Calculations on a neutral missing aluminum atom in Ga₂Al₂P₃As in C2 (32 atoms per supercell, pure elements as reference) with r²SCAN-L (remark: doubtful: it includes the strain energy of another functional's geometry) yield an energy of formation of 4.73 eV.
Calculations on a neutral Se vacancy (site 1 of 5) in Ga8TeSe5S2 in P3m1 (48-atom cell, from the pure elements) with rVV10 yield an energy of formation of 2.60 eV.
With HSE06, we obtain for a neutral native iridium interstitial in Sr₃IrN₃ in P6₃/m (28 atoms per supercell, pure elements as reference) (remark: doubtful: it includes the strain energy of another functional's geometry) an energy of formation of 1.77 eV.
Calculations on a neutral native tin interstitial in TaSn₂S₄Se₂ in P3̄m1 (36 atoms per supercell, pure elements as reference) with r²SCAN+D3(BJ)-ATM+SOC (remark: doubtful: it includes the strain energy of another functional's geometry) yield an energy of formation of 0.77 eV.
With BLYP, we obtain for a neutral native nickel interstitial in Ni₂AuInSb in P3m1 (45 atoms per supercell, pure elements as reference) (remark: doubtful: it includes the strain energy of another functional's geometry) an energy of formation of 0.77 eV.
Calculations on a neutral missing sulfur atom (next to 1 Pt and 2 Sn) in a sheet of Sn₂PtS₆ (27 atoms per supercell, pure elements as reference) with r²SCAN+rVV10 (remark: doubtful: it includes the strain energy of another functional's geometry) yield an energy of formation of 2.24 eV.
With PBEsol, we obtain for a neutral Sn vacancy in Cd3Sn3WO12 in R3 (38-atom cell, from the pure elements) an energy of formation of 10.09 eV.
With r2SCAN, we obtain for a neutral missing barium atom (site 1 of 2) in Ba₃InSb₂O₉ in P3̄m1 (45 atoms per supercell, pure elements as reference) an energy of formation of 5.05 eV.
With BLYP, we obtain for a neutral hydrogen interstitial in Ag₂SnGeBr₆ in R3 (40 atoms per supercell, pure elements as reference) an energy of formation of 1.34 eV.
Calculations on a neutral antimony-on-indium antisite defect (site 2 of 3) in In₃AlAs₂Sb₂ in P1 (32 atoms per supercell, pure elements as reference) with TM (remark: doubtful: it includes the strain energy of another functional's geometry) yield an energy of formation of 1.44 eV.
Calculations on a neutral missing germanium atom (site 2 of 3) in SnGe₃SeTe₃ in Pm (32 atoms per supercell, pure elements as reference) with r2SCAN yield an energy of formation of 0.13 eV.
With HSE06, we obtain for a neutral native sulfur interstitial in Y₈GeSe₃S₃ in R3̄m (30 atoms per supercell, pure elements as reference) (remark: doubtful: it includes the strain energy of another functional's geometry) an energy of formation of -4.37 eV.
Calculations on a neutral silver-on-zinc antisite defect in Pd₉AgZn₂ in P4/mmm (48 atoms per supercell, pure elements as reference) with PET-MAD-S 1.6 (machine-learned potential) yield an energy of formation of 1.46 eV.
Calculations on a neutral missing gold atom in CrAu₂ in I4/mmm (Au-rich case, periodic cell with 24 atoms) with r2SCAN yield an energy of formation of 1.20 eV.
With SevenNet-0 (machine-learned potential), we obtain for a neutral Si vacancy (site 5 of 5) in Sn3Si5 in Pm (32-atom cell, Sn-rich) an energy of formation of 1.27 eV.
Calculations on a neutral copper-on-rhodium antisite defect (next to 1 Cu, 8 Hf and 5 Rh) in Hf₅Rh₄Cu in P4/mmm (40 atoms per supercell, pure elements as reference) with PBEsol yield an energy of formation of 1.35 eV.
Calculations on a neutral native potassium interstitial in K₂AgCoH₆ in P3̄m1 (30 atoms per supercell, pure elements as reference) with r2SCAN yield an energy of formation of 1.36 eV.
With PET-MAD-S 1.6 (machine-learned potential), we obtain for a neutral missing niobium atom (site 1 of 3) in Hf₂TaNb₃N₆ in P3m1 (48 atoms per supercell, pure elements as reference) an energy of formation of 2.62 eV.
Calculations on a neutral missing lutetium atom in Sr₂LuNbO₆ in P2₁/c (40 atoms per supercell, pure elements as reference) with HSE06 (remark: doubtful: it includes the strain energy of another functional's geometry) yield an energy of formation of 14.46 eV.
Calculations on a neutral silver-on-aluminum antisite defect (next to 2 Ag, 6 Al and 4 Cu) in Ag₂CuAl₂ in Imm2 (35 atoms per supercell, pure elements as reference) with HSE06 (remark: doubtful: it includes the strain energy of another functional's geometry) yield an energy of formation of 0.35 eV.
Calculations on a neutral rhodium-on-silicon antisite defect in MgRh₂Si in P4/mmm (32 atoms per supercell, pure elements as reference) with rSCAN (remark: doubtful: it includes the strain energy of another functional's geometry) yield an energy of formation of 2.34 eV.
Calculations on a neutral Te-on-Ga antisite in In3Ga2Te5 in C2/m (30-atom cell, from the pure elements) with PET-OMat-S (machine-learned potential) yield an energy of formation of 0.54 eV.
With r²SCAN+rVV10, we obtain for a neutral Te vacancy (next to 1 In, 2 La and 3 Sr) in Sr2LaInTe4 in P2/m (32-atom cell, from the pure elements) an energy of formation of 4.37 eV.
Calculations on a neutral missing gold atom in GdAuCu₄ in F4̄3m (24 atoms per supercell, pure elements as reference) with PET-OMat-S (machine-learned potential) yield an energy of formation of 1.98 eV.
With PBEsol, we obtain for a neutral missing aluminum atom (10-fold site) in AgGa₄Al₃ in P1̄ (32 atoms per supercell, pure elements as reference) (remark: doubtful: the cells may differ in a second way, such as a distortion that only some of them made, so their differences needn't come from the stated change) an energy of formation of 0.25 eV.
With r²SCAN+SOC, we obtain for a neutral missing nitrogen atom in CaSnN₂ in I4̄2d (32 atoms per supercell, pure elements as reference) (remark: doubtful: it includes the strain energy of another functional's geometry) an energy of formation of 1.95 eV.
With PBEsol, we obtain for a neutral C vacancy (site 4 of 5) in TiSi4C5 in Cm (30-atom cell, from the pure elements) (remark: doubtful) an energy of formation of 2.62 eV.
With HSE06, we obtain for a neutral Hf-on-V antisite in HfVO4 in P2/c (24-atom cell, from the pure elements) (remark: doubtful: it includes the strain energy of another functional's geometry) an energy of formation of -2.59 eV.
With r2SCAN, we obtain for a neutral H interstitial in Fr2CuF6 in Fm-3m (36-atom cell, from the pure elements) (remark: doubtful: the cells may differ in a second way, such as a distortion that only some of them made, so their differences needn't come from the stated change) an energy of formation of 1.87 eV.
With HSE06, we obtain for a neutral hydrogen interstitial in Y₈As₃PS₃ in R3̄m (30 atoms per supercell, pure elements as reference) (remark: doubtful: it includes the strain energy of another functional's geometry) an energy of formation of -0.56 eV.
Calculations on a neutral missing yttrium atom (next to 1 Sn and 5 Te) in Y₅SnTe₄ in I4/m (30 atoms per supercell, pure elements as reference) with HSE06 (remark: doubtful: it includes the strain energy of another functional's geometry) yield an energy of formation of 0.99 eV.
With OFR2, we obtain for a neutral missing zirconium atom (site 4 of 5) in ScZr₁₂Al₃ in P4/mmm (32 atoms per supercell, pure elements as reference) (remark: doubtful: it includes the strain energy of another functional's geometry) an energy of formation of 2.32 eV.